| crystal | system | theory | remark | result |
|---|---|---|---|---|
| hydroxylated anatase TiO2(001), with 4.7 terminal OH per nm² | surface Ti atom (bonded to 6 O; 1.5 Å below the adsorbate-free surface's top heavy atom) beside intact adsorbed SiCl4, coverage 0.78 per nm² | r2SCAN ΔSCF on r2SCAN+rVV10 geometries | its lab check passed, but had no case like this; the real surface's full reconstruction is left out; its calibration, in a metal, may not carry over; less sure, as electrons probably drifted into a level that the hole pulls down; less sure for a transition metal in a compound | core-level Ti 2p3/2 binding energy (from the vacuum level of the adsorbate-free surface, calibrated to one measured line) 463.35 eV |
| clean C54 TiSi₂(001) surface | surface Ti atom (bonded to H and 8 Si, and to Si of the adsorbate; 0.1 Å above the adsorbate-free surface's top heavy atom) beside intact adsorbed SiH3(NiPr2), surface concentration Γ = 0.64 nm⁻² | PBEsol ΔSCF on r2SCAN+rVV10 geometries | its lab check passed, but had no case like this; the thin slab distorts; the surface is metastable, as it has a lower form; its calibration, in a metal, may not carry over; a bond of the surface opens | core-level Ti 2p3/2 binding energy (from the Fermi level, calibrated to one measured line) 453.80 eV |
| a-ZrO₂ between two TiN(001) contacts (5.2 extra O/nm²) | Ti atom (bonded to 5 N at 2.03 to 2.16 Å and 1 O at 2.19 Å; bonded to the added O; 2.1 Å into the electrode from the electrode's outer plane) at O on N's site (4.3 Å into the electrode from the electrode's outer plane) in a stack | PBEsol ΔSCF on r2SCAN geometries | atoms' shifts narrowly missed their lab check; one small model of the interface | core-level Ti 2p3/2 binding energy (from the Fermi level, calibrated to one measured line) 455.80 eV; core-level Ti 2p binding-energy shift (relative to the mean line inside the electrode without the defect) 0.27 eV; initial-state part of the Ti 2p shift (relative to the mean line inside the electrode without the defect) 0.41 eV; final-state (screening) part of the Ti 2p shift (relative to the mean line inside the electrode without the defect) -0.14 eV |
| clean Ir(111) | Ti atom (bonded to 4 I, and to 4 Ir of the surface) of intact adsorbed TiI4, surface concentration Γ = 0.98 nm⁻² | RPBE ΔSCF on r2SCAN+rVV10 geometries | its lab check passed, but had no case like this; partly dissociated, with a bond stretched by over 18%; its calibration, in a metal, may not carry over; at best metastable, as a reacted form is lower; less sure for a transition metal in a compound | core-level Ti 2p3/2 binding energy (from the Fermi level, calibrated to one measured line) 454.47 eV |
| TiN(001)/amorphous HfO₂/TiN(001) | Ti atom (bonded to 5 N at 2.00 to 2.16 Å and 1 F at 2.17 Å; bonded to the added F; in the electrode's outer plane) at F on O's site (2.0 Å into the amorphous HfO2 from the electrode's outer plane) in a stack | LAK ΔSCF on r2SCAN geometries | atoms' shifts narrowly missed their lab check; one small model of the interface; the stack has a lower, rebuilt form | core-level Ti 2p3/2 binding energy (from the Fermi level, calibrated to one measured line) 454.98 eV; core-level Ti 2p binding-energy shift (relative to the mean line inside the electrode without the defect) -0.07 eV |
| clean Ti(0001) | surface Ti atom (bonded to H and 9 Ti; 0.1 Å below the adsorbate-free surface's top heavy atom) beside reacted iPrOH (split into C3H7O (on Ti) and H (on Ti)), surface concentration Γ = 0.84 nm⁻² | RPBE ΔSCF on r2SCAN+rVV10 geometries | its lab check passed, but had no case like this; other products may be lower | core-level Ti 2p3/2 binding energy (from the Fermi level, calibrated to one measured line) 453.63 eV; core-level Ti 2p3/2 binding-energy shift (relative to the substrate's own line) -0.11 eV |
| TiN(100) (clean surface) | surface Ti atom (bonded to 5 N, and to S of the adsorbate; level with the adsorbate-free surface's top heavy atom) beside reacted SOCl2 (split into OS (on Ti) and 2 × Cl (on Ti)), surface concentration Γ = 0.86 nm⁻² | r2SCAN ΔSCF on r2SCAN+rVV10 geometries | its lab check passed, but had no case like this; its calibration, in a metal, may not carry over; other products may be lower | core-level Ti 2p3/2 binding energy (from the Fermi level, calibrated to one measured line) 455.03 eV |
| clean Mo(110) | Ti atom (in I3Ti; bonded to 3 I, and to 4 Mo of the surface) of reacted TiI4 (split into I3Ti (on Mo) and I (on Mo)), surface concentration Γ = 0.89 nm⁻² | r2SCAN ΔSCF on r2SCAN+rVV10 geometries | its lab check passed, but had no case like this; its calibration, in a metal, may not carry over; other products may be lower; less sure for a transition metal in a compound | core-level Ti 2p3/2 binding energy (from the Fermi level, calibrated to one measured line) 453.69 eV |